Calculated properties

compound  space group  method  lowest optical phonon at the zone centre (negative if imaginary) [cm⁻¹]  mean electronic relative permittivity  long-wavelength refractive index (mean over directions)  birefringence (extraordinary less ordinary index)
AlSiCN  P3m1  DFT-LDA  246.7  5.718  2.391  0.005